Computed values

With HSEsol, we obtain for YVO₃ (space group Pnma) (remark: without LO-TO splitting) a highest Γ-point phonon frequency of 716 1/cm.